HSE06 with independent particles, at long wavelengths predicts that SrMnPF [#129] (wavelength: 179) has an independent-particle refractive index n(λ → ∞) from the HSE06 band structure of 2.47 and a zero-frequency IPA birefringence from the HSE06 band structure of 0.272.